When the (110) surface plane of Al3Ni3PtCo [P4mm] (film thickness 10.0 Å) is calculated with PBEsol, the density of electronic states g(E) within roughly 0.2 eV on either side of the Fermi level is 0.683 states/eV per atom.
When a film with its surfaces parallel to the (11-20) planes of Ir2YO6 (thickness t ≈ 10 Å (ordered-cell indices), C substitution at the outermost O sites) is calculated with PBEsol, the density of electronic states g(E) within roughly 0.2 eV on either side of the Fermi level is 0.426 states/eV per atom.
When the (101) surface of Mg2NbPd3 [P4/mmm] (11.3 Å film) is calculated with HSE06, the density of electronic states g(E) within roughly 0.2 eV on either side of the Fermi level is 0.477 states/eV per atom.
When a (110) film of PdNi4 (about 8 Å thick ({210} on the underlying cubic axes)) is calculated with HSE06, the density of electronic states g(E) within roughly 0.2 eV on either side of the Fermi level is 0.225 states/eV per atom, the near-EF spin polarization is -4.45 % and the highest spin moment of any atom is 1.110 Bohr magnetons.
We ran r2SCAN on the (11-20) surface plane of η-Ti3N2 [R-3m] (film thickness 4.5 Å) and found that its density of electronic states g(E) within roughly 0.2 eV on either side of the Fermi level is 0.540 states/eV per atom.
We ran vdW-DF-C09 on the (11-20) surface plane of AuMgBa2 [R3m] (film thickness 19.0 Å) and found that its density of electronic states g(E) within roughly 0.2 eV on either side of the Fermi level is 0.734 states/eV per atom.
We ran MS1 on the (101) surface plane of Pt2Fe [I4/mmm] (film thickness 13.2 Å) and found that its density of electronic states g(E) within roughly 0.2 eV on either side of the Fermi level is 0.635 states/eV per atom, its near-EF spin polarization is -26.36 % and its highest spin moment of any atom is 3.323 Bohr magnetons.
We ran HSE03 on the (100) surface of Fe2Pd8Sb [C2/m] (20.0 Å film) and found that its density of electronic states g(E) within roughly 0.2 eV on either side of the Fermi level is 0.384 states/eV per atom, its near-EF spin polarization is -28.63 % and its highest spin moment of any atom is 3.753 Bohr magnetons.
We ran PBEsol on the (10-10) surface plane of Ga3RhSc3Si2 [P-62m] (film thickness 22.6 Å) and found that its density of electronic states g(E) within roughly 0.2 eV on either side of the Fermi level is 0.357 states/eV per atom.
We ran r2SCAN+D3(BJ) on the (110) surface plane of In3Hf5 [P4/mmm] (film thickness 4.3 Å) (remark: doubtful) and found that its density of electronic states g(E) within roughly 0.2 eV on either side of the Fermi level is 1.135 states/eV per atom.
When the (100) surface plane of AlInSr3Si2 [Imm2] (film thickness 8.5 Å) is calculated with HSE06, the density of electronic states g(E) within roughly 0.2 eV on either side of the Fermi level is 0.285 states/eV per atom.
When the (110) surface plane of GaZnScCa [F-43m] (film thickness 7.3 Å) is calculated with r2SCAN+SOC, the density of electronic states g(E) within roughly 0.2 eV on either side of the Fermi level is 0.573 states/eV per atom.
We ran r2SCAN+rVV10 on the (001) surface plane of MnV10 [C2/m] (film thickness 9.7 Å) and found that its density of electronic states g(E) within roughly 0.2 eV on either side of the Fermi level is 1.343 states/eV per atom.
When the (110) surface plane of Zn2AgY3 [P4/mmm] (film thickness 7.5 Å) is calculated with r2SCAN+D3(BJ), the density of electronic states g(E) within roughly 0.2 eV on either side of the Fermi level is 0.940 states/eV per atom.
When the (101) surface plane of Rh2BaGe2 [I4/mmm] (film thickness 3.9 Å) is calculated with r2SCAN (remark: doubtful), the density of electronic states g(E) within roughly 0.2 eV on either side of the Fermi level is 0.576 states/eV per atom.
We ran PBEsol on a film with its surfaces parallel to the (110) planes of AuPdLaCa (t ≈ 10 Å, outermost Au atoms replaced with Ag) and found that its density of electronic states g(E) within roughly 0.2 eV on either side of the Fermi level is 0.827 states/eV per atom.
We ran PBEsol on CePt [Cmcm] and found that its density of electronic states g(E) within roughly 0.2 eV on either side of the Fermi level is 3.065 states/eV per atom, its ⟨vF⟩ is 1.268 10⁵ m/s, its near-EF spin polarization is 46.56 % and its highest spin moment of any atom is 0.343 Bohr magnetons.
We ran WC on the (010) surface plane of WV9 [P2_1/m] (film thickness 4.2 Å) and found that its density of electronic states g(E) within roughly 0.2 eV on either side of the Fermi level is 1.683 states/eV per atom.
When the (100) surface plane of Cu2AgCa2 [C2/c] (film thickness 14.2 Å) is calculated with HISS, the density of electronic states g(E) within roughly 0.2 eV on either side of the Fermi level is 0.398 states/eV per atom.
We ran AM05 on the (10-10) surface plane of In3CuPt2La3 [P-62m] (film thickness 20.0 Å) and found that its density of electronic states g(E) within roughly 0.2 eV on either side of the Fermi level is 0.708 states/eV per atom.
We ran r2SCAN on RhTi2Si2 [C2/m] and found that its density of electronic states g(E) within roughly 0.2 eV on either side of the Fermi level is 0.642 states/eV per atom.
We ran BLYP on Al2AgAu2Mg [P-3m1] and found that its density of electronic states g(E) within roughly 0.2 eV on either side of the Fermi level is 0.251 states/eV per atom.
We ran r2SCAN on an isolated sheet of Sn2NbS6 [R-3] (1-layer-thick film) and found that its density of electronic states g(E) within roughly 0.2 eV on either side of the Fermi level is 0.248 states/eV per atom.
We ran HISS on InPd2SrSi [P4/nmm] and found that its density of electronic states g(E) within roughly 0.2 eV on either side of the Fermi level is 0.445 states/eV per atom.
We ran HISS+SOC on the (110) surface of TaNi2Al3 [P4/mmm] (8.1 Å film) and found that its density of electronic states g(E) within roughly 0.2 eV on either side of the Fermi level is 0.439 states/eV per atom.
We ran r2SCAN on the (100) surface plane of Ni3Fe7 [C2/m] (film thickness 12.6 Å) and found that its density of electronic states g(E) within roughly 0.2 eV on either side of the Fermi level is 0.862 states/eV per atom, its near-EF spin polarization is -68.60 % and its highest spin moment of any atom is 3.104 Bohr magnetons.
When PtRu2Ti3 [P4/mmm] is calculated with vdW-DF2, the density of electronic states g(E) within roughly 0.2 eV on either side of the Fermi level is 1.021 states/eV per atom.
When ZnRhSb [F-43m] is calculated with LDA, the density of electronic states g(E) within roughly 0.2 eV on either side of the Fermi level is 0.571 states/eV per atom and the ⟨vF⟩ is 7.520 10⁵ m/s.
When Sn2Ag4Ba3 [C2/m] is calculated with HISS, the density of electronic states g(E) within roughly 0.2 eV on either side of the Fermi level is 0.436 states/eV per atom.
We ran MGGAC on Ni4Ru [I4/m] and found that its density of electronic states g(E) within roughly 0.2 eV on either side of the Fermi level is 1.334 states/eV per atom.
When a (101) film of Ag6Al (about 9 Å thick ({771} on the underlying cubic axes), with Au for the outermost Ag) is calculated with HISS (remark: doubtful), the density of electronic states g(E) within roughly 0.2 eV on either side of the Fermi level is 0.258 states/eV per atom.
We ran HISS on W8V [I4/mmm] and found that its density of electronic states g(E) within roughly 0.2 eV on either side of the Fermi level is 0.260 states/eV per atom.